Calculated properties

At the r²SCAN level, Ge2SiCN4O2 (P1) (remark: doubtful: it includes the strain energy of another functional's geometry) shows an energy of mixing from GeSiN2O and GeCN2O in the Cc structure of 27.95 meV/atom.